cubic BaF2 (Fm-3m)
functional: r2SCAN+rVV10
density: 4.97 g/cm³
energy above competing phases: -835 meV/atom
cohesive energy: 5.56 eV/atom
expt.: density = 4.88 g/cm³ (single crystal), cohesive energy = 1533 kJ/mol (atomization energy of the solid, per formula unit)

CsTlTa2Se6 (P1)
functional: r2SCAN+rVV10
energy of formation: -0.94 eV/atom

rutile-type RhO2, wavelength: 633, thickness: 200
functional: DFT-PBEsol
least plasma energy over polarisations: 3.36 eV
ratio of the second-greatest to the greatest of the three principal plasma energies: 1
reflectance at 633 nm: 28 %
plasmonic quality −ε1/ε2 at 633 nm: 0.00
lightness L*: 66
redness a*: -8

Li8BaAu (No. 47)
functional: r2SCAN+rVV10
energy of formation: -0.10 eV/atom

Ca3PbS4 (Cmmm)
functional: DFT-HSE06
calculated band gap: 3.11 eV

Cu4TiS4 (No. 121)
functional: r2SCANh
volume: 17.3 Å³/atom

InGeTe (No. 166)
functional: r2SCAN+rVV10
volume: 31.1 Å³/atom

HgBr (No. 139)
functional: the Wannier-Mott model (on r2SCAN's masses and permittivity)
radius of the exciton by the Wannier-Mott model: 9.0 Å
binding energy of the exciton by the Wannier-Mott model: 0.144 eV

ScTeCl (Cmcm)
functional: r2SCAN+rVV10
volume: 27.7 Å³/atom

BiPaO4 (No. 166)
functional: DFT-HSE06
calculated band gap: 4.25 eV

Sc3TlN (No. 221)
functional: DFT-r2SCAN
net moment: 0.00 μB/atom

TlScTe3 (No. 14)
functional: DFT-r2SCAN
net moment: 0.00 μB/atom